Computed values

| crystal | space group | system | method | remark | result |
|---|---|---|---|---|---|
| IrRu3 | Imm2 | - | r2SCAN+SOC | doubtful: it includes the strain energy of another functional's geometry | ΔHf -0.05 eV per atom |
| zinc-blende GaSb | F4̄3m, no. 216 | [001], [110] shear strain component = +3.6% | r²SCAN | - | frequency of the lowest Γ-point optical mode (negative values denote imaginary frequencies) 218.3 cm-1 |
| InAlN₂ | P3m1, no. 156 | -1% equibiaxial strain in (112̄0) | OFR2 | - | strain energy per atom 2.688 meV atom⁻¹; avg. in-plane stress (+ = tension) -3.149 GPa |
| VWCu₂ | Cmmm, no. 65 | cell parameters taken from VWIr₂ | PBEsol | - | bulk resistivity at room temperature 35.2 μΩ-cm |
| MgZnAl | I4mm, no. 107 | - | PBEsol | without LO-TO splitting | ω_max(Γ) 248 cm-1 |
| AlB2-type YB₂ | - | - | rMS-RPBEl | - | average DOS within approximately ±0.4 eV of the Fermi level 0.316 states/eV per atom |
| Li4ZnN2 | R-3m | - | PET-OMat-S (machine-learned potential) | - | G_Hill 46.10 GPa; Hill-averaged Young's modulus 112.5 GPa; elastic tensor component C11 120.3 GPa; elastic tensor component C12 27.38 GPa; elastic tensor component C13 27.68 GPa; elastic tensor component C33 217.1 GPa |
| Ba2AlGa3O8 | P1 | - | HSE06 | - | bulk modulus B0 77 GPa |
| In₄As₃Sb | R3m, no. 160 | - | PET-MAD-S 1.6 (machine-learned potential) | - | frequency of the lowest Γ-point optical mode (negative values denote imaginary frequencies) 32.62 cm-1 |
| LiNbO3-type ZnTiO3 | R3c | +1.6% uniaxial strain along [1-100], other dimensions held | r²SCAN | without LO-TO splitting | ω_max(Γ) 770 cm-1 |
| BeCd₄Te₅ | I4̄, no. 82 | - | HSE06 | - | theoretical Eg 1.92 eV |
| TiTaHfRu₃ | P3m1, no. 156 | - | optB86b-vdW | - | average DOS within approximately ±0.2 eV of the Fermi level 0.666 states/eV per atom |